DFT results

At the DFT (r2SCAN) level, an O atom (bonded to 3 Ga; 3.40 Å from the defect) at interstitial H (charge -1; as a hydroxyl; nearest metals Ga at 2.4 Å, Ga at 2.5 Å, Ga at 2.7 Å, Ga at 3.3 Å and Ga at 3.3 Å) in Ga2O3 in the amorphous state (remark: not checked against measurements; a learned potential made the glass; metals trap two of the electrons; includes a lasting rearrangement of the glass; without the cell's charged background, about 0.2 eV higher per unit of positive charge; with the core hole its sign may differ) shows an O 1s binding energy shift in the initial-state approximation, relative to the O mean in the pristine film of -0.41 eV and an initial-state ΔBE(O 1s) vs. the same atom without the defect of -0.12 eV. According to harmonic transition-state theory on r2SCAN+rVV10//rev-vdW-DF2, the reaction HCHO* → HCO* + H* on Ru(0001) precovered with 1.3 dmbd per nm² (1.59 nm² cell, dmbd: 2,3-dimethylbutadiene) (remark: the same calculation in rev-vdW-DF2 missed its lab check on clean surfaces' barriers; an adsorbed state may be short-lived) has a log₁₀(k_−1/s⁻¹), reverse step, per site with θ = 1 for each reacting adsorbate, T = 300 °C of 8.9. At the RPBE on r2SCAN+rVV10 geometries level, a short-circuited TiN(111)/Al0.67Sc0.33N(0001)/TiN(111) capacitor with a wurtzite film and Ti-terminated electrodes (8 cation planes thick, ordered alloy with zigzag chains of the rarer cation, rock-salt TiN strained to fit the film, abrupt single-domain model, with 1 N removed and 1 O added for each outermost cation at its top interface, polarized away from the top interface) (remark: not checked against measurements; the electrode is strained by up to 5.6%; includes any change in the interface's reconstruction) shows an interface N replacement energy vs. the stoichiometric interface and N2 and O2 at 0 K (uncorrected) of -1.85 eV per N replaced. According to transition-state theory with Eckart tunneling on PBE0-D3(BJ)//ωB97X-D3(BJ), the ligand redistribution RhCl3(g) + SiH2I2(g) → RhCl2I(g) + SiH2ClI(g) (remark: not checked against measurements; a ground state's spin is unsure; needs a change of spin, so may be far slower; overstated, as the saddle lies below the reactants) has a log₁₀ k_∞ at 100 °C (singlet PES, k_∞ in cm³ molec⁻¹ s⁻¹) of -9.7, a log₁₀ k_∞ at 200 °C (singlet PES, k_∞ in cm³ molec⁻¹ s⁻¹) of -9.9, a log₁₀ k_∞ at 300 °C (singlet PES, k_∞ in cm³ molec⁻¹ s⁻¹) of -10.7 and a log₁₀ k_∞ at 400 °C (singlet PES, k_∞ in cm³ molec⁻¹ s⁻¹) of -11.4.